First-principles data

When BaGeO$_3$ (Amm2) is calculated with MACE-MPA-0 (machine-learned potential), the min. optical phonon freq. at Γ (imag. as negative) is 100.4 cm⁻¹.
We ran DFT (LDA) on the platinum palladium nickel silicide PtPd$_2$NiSi$_4$ (Pm) (-1% (001) biaxial strain) and found that its distance from palladium to the furthest atom in its first coordination sphere is 2.832 Å and its ε$_⊥$ (normal to the (001) plane) is 1.140 %.